{"compound": "La5P4S", "space_group": "C2/m", "system": "As substituting for P (site 1 of 2), 1 in 12", "method": "LDA", "remark": "doubtful: it includes the strain energy of another functional's geometry", "energy of substitution [eV]": 0.05}
{"compound": "GeSi9C2", "space_group": "Pmm2", "system": "P substituting for Si (site 2 of 9), 1 in 36", "method": "MACE-MPA-0 (machine-learned potential)", "remark": "doubtful: it relaxed to a cell whose proportions differ from the given one's by over 8%", "energy of substitution [eV]": -0.56}
{"compound": "1T-titanium(IV) sulfide", "system": "F-on-S substitution, 1 in every 18 substituted", "method": "rVV10", "energy of substitution [eV]": -2.55}
{"compound": "Pd2HfMg", "space_group": "Fm-3m, No. 225", "system": "Ti-on-Hf substitution, 1 in every 8 substituted", "method": "PBEsol", "energy of substitution [eV]": 0.41}
{"compound": "PtRh3Y4", "space_group": "P4/mmm, No. 123", "system": "Al-on-Pt substitution, 1 in every 4 substituted", "method": "OFR2", "remark": "doubtful: it includes the strain energy of another functional's geometry", "energy of substitution [eV]": 1.83}
{"compound": "AlPt9Nb2", "space_group": "P4/mmm, No. 123", "system": "Au-on-Pt substitution (site 3 of 4), 1 in every 18 substituted", "method": "HSE06", "energy of substitution [eV]": 1.73}
{"compound": "AlSc2Y", "space_group": "P4mm, No. 99", "system": "Sn-on-Al substitution, 1 in every 8 substituted", "method": "PBEsol", "energy of substitution [eV]": -0.63}
{"compound": "YAsO", "space_group": "Cm, No. 8", "system": "Cl-on-O substitution, 1 in every 10 substituted", "method": "SevenNet-l3i5 (machine-learned potential)", "remark": "doubtful", "energy of substitution [eV]": 3.55}
{"compound": "Pd7MgAs2Te2", "space_group": "I4/mmm, No. 139", "system": "Ge-on-As substitution, 1 in every 4 substituted", "method": "HSE06", "energy of substitution [eV]": 0.31}
{"compound": "Ga3Sc10As3", "space_group": "P-62m, No. 189", "system": "Si-on-Ga substitution, 1 in every 6 substituted", "method": "PET-MAD-S 1.6 (machine-learned potential)", "energy of substitution [eV]": -0.44}
{"compound": "Mg9Ca2Sr", "space_group": "R-3m, No. 166", "system": "Eu-on-Ca substitution, 1 in every 8 substituted", "method": "PET-OMat-S (machine-learned potential)", "energy of substitution [eV]": -0.03}
{"compound": "NaCl-type magnesium selenide", "system": "Si-on-Se substitution, 1 in every 27 substituted", "method": "r2SCAN", "remark": "doubtful", "energy of substitution [eV]": 5.34}
{"compound": "BeRbCl3", "space_group": "C2/m, No. 12", "system": "Ba-on-Rb substitution, 1 in every 6 substituted", "method": "LDA", "remark": "doubtful: it includes the strain energy of another functional's geometry", "energy of substitution [eV]": 1.12}
{"compound": "MoNb2Ta5C8", "space_group": "C2/m, No. 12", "system": "W-on-Nb substitution, 1 in every 4 substituted", "method": "r2SCAN", "energy of substitution [eV]": 1.81}
{"compound": "In4CuPt2", "space_group": "R-3m, No. 166", "system": "Ag-on-Pt substitution, 1 in every 8 substituted", "method": "LDA", "remark": "doubtful: it includes the strain energy of another functional's geometry", "energy of substitution [eV]": 1.22}
{"compound": "orthorhombic antimony(III) sulfide", "system": "In-on-Sb substitution (5-fold site), 1 in every 16 substituted", "method": "HSE06+D3(BJ)", "remark": "doubtful: it includes the strain energy of another functional's geometry", "energy of substitution [eV]": -0.43}